Simulation summary

Zn$_{0.125}$Cd$_{0.875}$S$_{0.5625}$Te$_{0.4375}$/GaAs$_{1-x}$Sb$_x$ (x = 0.8125) heterojunction, coherently strained to (110)-oriented InAs / HSE06 + spin-orbit coupling / ΔE$_v$ (Zn$_{0.125}$Cd$_{0.875}$S$_{0.5625}$Te$_{0.4375}$ relative to GaAs$_{0.1875}$Sb$_{0.8125}$): -1.105 eV / calculated energy gap of Zn$_{0.125}$Cd$_{0.875}$S$_{0.5625}$Te$_{0.4375}$: 1.356 eV / calculated energy gap of GaAs$_{0.1875}$Sb$_{0.8125}$: 0.377 eV
SrHf0.5Ti0.5O3/PbHfO3 on PrScO3(001) / a dielectric-dependent hybrid + spin-orbit coupling / ΔE$_v$ (SrHf$_{0.5}$Ti$_{0.5}$O$_3$ relative to PbHfO$_3$): -0.950 eV / calculated energy gap of SrHf$_{0.5}$Ti$_{0.5}$O$_3$: 4.620 eV / calculated energy gap of PbHfO$_3$: 3.424 eV
CaSnO$_3$/KNb$_x$Sb$_{1-x}$O$_3$ (x = 0.5) heterojunction, coherently strained to (001)-oriented KSbO$_3$ / a dielectric-dependent hybrid + spin-orbit coupling / ΔE$_v$ (CaSnO$_3$ relative to KNb$_{0.5}$Sb$_{0.5}$O$_3$): -0.300 eV / calculated energy gap of CaSnO$_3$: 4.942 eV / calculated energy gap of KNb$_{0.5}$Sb$_{0.5}$O$_3$: 4.620 eV
Zn$_{0.0625}$Cd$_{0.0625}$Mg$_{0.875}$S/Ge heterojunction, coherently strained to (110)-oriented Ge / HSE06 + spin-orbit coupling / ΔE$_v$ (Zn$_{0.0625}$Cd$_{0.0625}$Mg$_{0.875}$S relative to Ge): -3.041 eV / calculated energy gap of Zn$_{0.0625}$Cd$_{0.0625}$Mg$_{0.875}$S: 4.153 eV / calculated energy gap of Ge: 0.716 eV
ZnO/Mg$_x$Zn$_{1-x}$O (x = 0.3125) heterojunction, coherently strained to (0001)-oriented Mg$_{0.1875}$Zn$_{0.8125}$O / HSE06 + spin-orbit coupling (remark: this method failed a lab check: barrier for holes) / ΔE$_v$ (ZnO relative to Mg$_{0.3125}$Zn$_{0.6875}$O): 0.265 eV
Ba$_{0.5}$Sr$_{0.5}$Ti$_{0.5}$Ge$_{0.5}$O$_3$/K$_x$Ag$_{1-x}$TaO$_3$ (x = 0.5) heterojunction, coherently strained to (001)-oriented SrTiO$_3$ / a dielectric-dependent hybrid + spin-orbit coupling / ΔE$_v$ (Ba$_{0.5}$Sr$_{0.5}$Ti$_{0.5}$Ge$_{0.5}$O$_3$ relative to K$_{0.5}$Ag$_{0.5}$TaO$_3$): -0.096 eV / calculated energy gap of Ba$_{0.5}$Sr$_{0.5}$Ti$_{0.5}$Ge$_{0.5}$O$_3$: 4.529 eV / calculated energy gap of K$_{0.5}$Ag$_{0.5}$TaO$_3$: 3.496 eV
SrSnO$_3$/Ba$_{0.5}$Pb$_{0.5}$Zr$_{0.25}$Ti$_{0.75}$O$_3$ heterojunction, coherently strained to (001)-oriented Ba$_{0.5}$Pb$_{0.5}$Zr$_{0.25}$Ti$_{0.75}$O$_3$ / a dielectric-dependent hybrid + spin-orbit coupling / ΔE$_v$ (SrSnO$_3$ relative to Ba$_{0.5}$Pb$_{0.5}$Zr$_{0.25}$Ti$_{0.75}$O$_3$): -1.295 eV / calculated energy gap of SrSnO$_3$: 4.421 eV / calculated energy gap of Ba$_{0.5}$Pb$_{0.5}$Zr$_{0.25}$Ti$_{0.75}$O$_3$: 2.751 eV
GaP$_{1-x}$Sb$_x$ (x = 0.3125)/Ge heterojunction, coherently strained to (110)-oriented Ge / HSE06 + spin-orbit coupling / ΔE$_v$ (GaP$_{0.6875}$Sb$_{0.3125}$ relative to Ge): -0.417 eV / calculated energy gap of GaP$_{0.6875}$Sb$_{0.3125}$: 1.476 eV / calculated energy gap of Ge: 0.716 eV
SrZrO$_3$/La$_x$Bi$_{1-x}$InO$_3$ (x = 0.5) heterojunction, coherently strained to (001)-oriented KTaO$_3$ / a dielectric-dependent hybrid + spin-orbit coupling / ΔE$_v$ (SrZrO$_3$ relative to La$_{0.5}$Bi$_{0.5}$InO$_3$): -1.286 eV / calculated energy gap of SrZrO$_3$: 5.897 eV / calculated energy gap of La$_{0.5}$Bi$_{0.5}$InO$_3$: 4.017 eV
Al0.125Ga0.875As0.5Sb0.5/In0.625Al0.0625Ga0.3125As on InP(001) / HSE06 + spin-orbit coupling / ΔE$_v$ (Al$_{0.125}$Ga$_{0.875}$As$_{0.5}$Sb$_{0.5}$ relative to In$_{0.625}$Al$_{0.0625}$Ga$_{0.3125}$As): 0.318 eV / calculated energy gap of In$_{0.625}$Al$_{0.0625}$Ga$_{0.3125}$As: 0.630 eV
β-(Al$_x$Ga$_{1-x}$)$_2$O$_3$ (x = 0.125)/β-(Al$_x$Ga$_{1-x}$)$_2$O$_3$ (x = 0.75) heterojunction, coherently strained to (010)-oriented β-Al$_{1.5}$Ga$_{0.5}$O$_3$ / a dielectric-dependent hybrid + spin-orbit coupling (remark: this method failed a lab check: barrier for holes) / ΔE$_v$ (β-Al$_{0.25}$Ga$_{1.75}$O$_3$ relative to β-Al$_{1.5}$Ga$_{0.5}$O$_3$): 0.200 eV
Al$_{0.375}$Ga$_{0.625}$P$_{0.5}$Sb$_{0.5}$/Zn$_{0.375}$Mg$_{0.625}$S$_{0.4375}$Se$_{0.5625}$ heterojunction, coherently strained to (110)-oriented GaAs / HSE06 + spin-orbit coupling / ΔE$_v$ (Al$_{0.375}$Ga$_{0.625}$P$_{0.5}$Sb$_{0.5}$ relative to Zn$_{0.375}$Mg$_{0.625}$S$_{0.4375}$Se$_{0.5625}$): 1.998 eV / calculated energy gap of Al$_{0.375}$Ga$_{0.625}$P$_{0.5}$Sb$_{0.5}$: 1.083 eV / calculated energy gap of Zn$_{0.375}$Mg$_{0.625}$S$_{0.4375}$Se$_{0.5625}$: 3.284 eV
AgTa0.75Sb0.25O3/Ca0.5Pb0.5TiO3 on SrTiO3(001) / a dielectric-dependent hybrid + spin-orbit coupling / ΔE$_v$ (AgTa$_{0.75}$Sb$_{0.25}$O$_3$ relative to Ca$_{0.5}$Pb$_{0.5}$TiO$_3$): -1.017 eV / calculated energy gap of AgTa$_{0.75}$Sb$_{0.25}$O$_3$: 3.486 eV / calculated energy gap of Ca$_{0.5}$Pb$_{0.5}$TiO$_3$: 2.259 eV
Cd0.6875Mg0.3125Te/In0.9375Ga0.0625Sb on Cd0.6875Mg0.3125Te(110) / HSE06 + spin-orbit coupling / ΔE$_v$ (Cd$_{0.6875}$Mg$_{0.3125}$Te relative to In$_{0.9375}$Ga$_{0.0625}$Sb): -0.945 eV / calculated energy gap of Cd$_{0.6875}$Mg$_{0.3125}$Te: 1.743 eV / calculated energy gap of In$_{0.9375}$Ga$_{0.0625}$Sb: 0.057 eV
GaAs$_{1-x}$P$_x$ (x = 0.375)/Si$_{1-x}$Ge$_x$ (x = 0.90625) heterojunction, coherently strained to (110)-oriented Ge / HSE06 + spin-orbit coupling / ΔE$_v$ (GaAs$_{0.625}$P$_{0.375}$ relative to Si$_{0.09375}$Ge$_{0.90625}$): -0.649 eV / calculated energy gap of GaAs$_{0.625}$P$_{0.375}$: 1.552 eV / calculated energy gap of Si$_{0.09375}$Ge$_{0.90625}$: 0.749 eV
Sr$_x$Ca$_{1-x}$SnO$_3$ (x = 0.5)/La$_{0.5}$Y$_{0.5}$Ga$_{0.5}$Sc$_{0.5}$O$_3$ heterojunction, coherently strained to (001)-oriented La$_{0.5}$Y$_{0.5}$Ga$_{0.5}$Sc$_{0.5}$O$_3$ / a dielectric-dependent hybrid + spin-orbit coupling / ΔE$_v$ (Sr$_{0.5}$Ca$_{0.5}$SnO$_3$ relative to La$_{0.5}$Y$_{0.5}$Ga$_{0.5}$Sc$_{0.5}$O$_3$): -0.697 eV / calculated energy gap of Sr$_{0.5}$Ca$_{0.5}$SnO$_3$: 4.944 eV / calculated energy gap of La$_{0.5}$Y$_{0.5}$Ga$_{0.5}$Sc$_{0.5}$O$_3$: 6.713 eV
BiGaO3–BiAl0.5Lu0.5O3 heterointerface grown on BiGaO3(001) / a dielectric-dependent hybrid + spin-orbit coupling / ΔE$_v$ (BiGaO$_3$ relative to BiAl$_{0.5}$Lu$_{0.5}$O$_3$): -0.059 eV / calculated energy gap of BiGaO$_3$: 3.294 eV / calculated energy gap of BiAl$_{0.5}$Lu$_{0.5}$O$_3$: 3.406 eV
Ge$_{1-x}$Sn$_x$ (x = 0.03125)/GaAs heterojunction, coherently strained to (110)-oriented GaAs / HSE06 + spin-orbit coupling / ΔE$_v$ (Ge$_{0.96875}$Sn$_{0.03125}$ relative to GaAs): 0.652 eV / calculated energy gap of Ge$_{0.96875}$Sn$_{0.03125}$: 0.579 eV / calculated energy gap of GaAs: 1.304 eV
β-AlIn$_x$Ga$_{1-x}$O$_3$ (x = 0.25)/β-(Al$_x$Ga$_{1-x}$)$_2$O$_3$ (x = 0.125) heterojunction, coherently strained to (001)-oriented β-Ga$_2$O$_3$ / a dielectric-dependent hybrid + spin-orbit coupling (remark: this method failed a lab check: barrier for holes) / ΔE$_v$ (β-AlIn$_{0.25}$Ga$_{0.75}$O$_3$ relative to β-Al$_{0.25}$Ga$_{1.75}$O$_3$): -0.113 eV
LaSc$_x$Y$_{1-x}$O$_3$ (x = 0.75)/LaSc$_x$In$_{1-x}$O$_3$ (x = 0.5) heterojunction, coherently strained to (001)-oriented LaSc$_{0.5}$In$_{0.5}$O$_3$ / a dielectric-dependent hybrid + spin-orbit coupling / ΔE$_v$ (LaSc$_{0.75}$Y$_{0.25}$O$_3$ relative to LaSc$_{0.5}$In$_{0.5}$O$_3$): -0.105 eV / calculated energy gap of LaSc$_{0.75}$Y$_{0.25}$O$_3$: 6.275 eV / calculated energy gap of LaSc$_{0.5}$In$_{0.5}$O$_3$: 6.361 eV
ZnS$_{1-x}$Se$_x$ (x = 0.875)/GaAs heterojunction, coherently strained to (110)-oriented Ge / HSE06 + spin-orbit coupling / ΔE$_v$ (ZnS$_{0.125}$Se$_{0.875}$ relative to GaAs): -0.984 eV / calculated energy gap of ZnS$_{0.125}$Se$_{0.875}$: 2.338 eV / calculated energy gap of GaAs: 1.306 eV
β-AlGaO$_3$/β-(Al$_x$Ga$_{1-x}$)$_2$O$_3$ (x = 0.25) heterojunction, coherently strained to (010)-oriented β-Al$_{0.5}$Ga$_{1.5}$O$_3$ / a dielectric-dependent hybrid + spin-orbit coupling (remark: this method failed a lab check: barrier for holes) / ΔE$_v$ (β-AlGaO$_3$ relative to β-Al$_{0.5}$Ga$_{1.5}$O$_3$): -0.061 eV
SrZr$_x$Sn$_{1-x}$O$_3$ (x = 0.75)/BiScO$_3$ heterojunction, coherently strained to (001)-oriented BiScO$_3$ / a dielectric-dependent hybrid + spin-orbit coupling / ΔE$_v$ (SrZr$_{0.75}$Sn$_{0.25}$O$_3$ relative to BiScO$_3$): -1.391 eV / calculated energy gap of SrZr$_{0.75}$Sn$_{0.25}$O$_3$: 6.402 eV / calculated energy gap of BiScO$_3$: 3.488 eV
ZnTe/Al0.0625Ga0.9375Sb on InAs(110) / HSE06 + spin-orbit coupling / ΔE$_v$ (ZnTe relative to Al$_{0.0625}$Ga$_{0.9375}$Sb): -0.795 eV / calculated energy gap of ZnTe: 1.990 eV / calculated energy gap of Al$_{0.0625}$Ga$_{0.9375}$Sb: 0.665 eV